Calculated properties

compound; theory; remark; result
a single Co adatom on Mo(110) with Si in a quarter of its top layer; RPBE; "not checked against measurements; functionals disagree on its spin; the added element's arrangement is assumed"; "hopping diffusion barrier in the easiest direction 0.669 eV; barrier for exchange with a surface atom 0.642 eV"
isolated Rh adatom on Rh(111) with 0.25 ML of Cu substituted into the surface layer; RPBE; "not checked against measurements; the added element's arrangement is assumed"; hopping diffusion barrier in the easiest direction 0.365 eV
Ir monomer on bare GaN(10-10); HSE06//r2SCAN+rVV10; "the same calculation in r2SCAN+rVV10 missed its lab check on barriers; assumes that the spin changes freely along the path"; "hopping diffusion barrier in the easiest direction 0.793 eV; hopping diffusion barrier in the second easiest direction 1.669 eV"
isolated W adatom on Cu(111) under 1.5% biaxial compressive strain; RPBE; not checked against measurements; hopping diffusion barrier in the easiest direction 0.018 eV
lone Mo adatom on the Ti-alloyed Ta(110) surface, with Ti in 25% of top-layer sites; r2SCAN+rVV10; "not checked against measurements; the slab's magnetism may be an artefact; the added element's arrangement is assumed"; hopping diffusion barrier in the easiest direction 0.695 eV
one hydrogen atom adsorbed on the bare (001) face of β-phase Mo2N; rev-vdW-DF2; the same calculation in r2SCAN+rVV10 missed its lab check on barriers; "hopping diffusion barrier in the easiest direction 0.318 eV; hopping diffusion barrier in the second easiest direction 0.352 eV"
lone Mo adatom on the Si-alloyed Co(0001) surface, with Si in 25% of top-layer sites; RPBE; "not checked against measurements; the added element's arrangement is assumed"; hopping diffusion barrier in the easiest direction 0.191 eV
Rh/W(211) (single adatom); RPBE; the same calculation in r2SCAN+rVV10 missed its lab check on barriers; "hopping diffusion barrier in the easiest direction 0.460 eV; hopping diffusion barrier in the second easiest direction 1.249 eV; barrier for exchange with a surface atom 1.861 eV"
lone Mo adatom on the Pb-alloyed Ru(0001) surface, with Pb in 25% of top-layer sites; RPBE; "not checked against measurements; the adatom is metastable, as it's lower once it enters or rearranges the surface; the added element's arrangement is assumed"; "hopping diffusion barrier in the easiest direction 1.764 eV; barrier for exchange with a surface atom 1.509 eV"
single W adatom on diamond(111), with one H on each top C atom; rev-vdW-DF2; "the same calculation in r2SCAN+rVV10 missed its lab check on barriers; a lower site between the capping atoms may have been missed"; hopping diffusion barrier in the easiest direction 0.005 eV
a single Ru adatom on monolayer WS2; rev-vdW-DF2; the same calculation in r2SCAN+rVV10 missed its lab check on barriers; hopping diffusion barrier in the easiest direction 1.049 eV
one Cu atom adsorbed on the Ir(111) slab with an applied equibiaxial tensile strain of 1.5%; r2SCAN+rVV10; "not checked against measurements; the program warned about an electronic state"; hopping diffusion barrier in the easiest direction 0.167 eV
Ni monomer on bare NiAl(110); RPBE; the same calculation in r2SCAN+rVV10 missed its lab check on barriers; hopping diffusion barrier in the easiest direction 0.374 eV
Ru/Ni(111) (single adatom); RPBE; the same calculation in r2SCAN+rVV10 missed its lab check on barriers; hopping diffusion barrier in the easiest direction 0.075 eV
Co/Al(111) (single adatom); RPBE; "the same calculation in r2SCAN+rVV10 missed its lab check on barriers; functionals disagree on its spin"; hopping diffusion barrier in the easiest direction 0.163 eV
single silver adatom on bare TiN(111) ending in Ti; RPBE; "the same calculation in r2SCAN+rVV10 missed its lab check on barriers; the program warned about an electronic state; the slab's magnetism may be an artefact"; hopping diffusion barrier in the easiest direction 0.064 eV
single Al atom adsorbed on the H-passivated Si(100)-2×1 surface with one H per dimer atom; r2SCAN+rVV10; "this method missed its lab check on barriers; may depend on the cell and k-mesh"; hopping diffusion barrier in the easiest direction 0.087 eV
a single Ir adatom on bare WC(0001), ending in W; RPBE; the same calculation in r2SCAN+rVV10 missed its lab check on barriers; hopping diffusion barrier in the easiest direction 0.779 eV
one Ta adatom on a bare (001)-oriented surface of the tetragonal W2N polymorph with the β-Mo2N crystal structure; RPBE; "the same calculation in r2SCAN+rVV10 missed its lab check on barriers; the adatom is metastable, as it's lower once it enters or rearranges the surface; it may sink or react before it hops; the surface is metastable, as it has a lower form"; hopping diffusion barrier in the easiest direction 1.134 eV
single Ge adatom on bare Ge(100), with buckled dimers (p(2×2)); rev-vdW-DF2; the same calculation in r2SCAN+rVV10 missed its lab check on barriers; "hopping diffusion barrier in the easiest direction 0.503 eV; hopping diffusion barrier in the second easiest direction 0.811 eV"
a single Y adatom on monolayer MoS2; r2SCAN+rVV10; "this method missed its lab check on barriers; the search for paths was incomplete; a saddle lies slightly off the traced path"; hopping diffusion barrier in the easiest direction 0.348 eV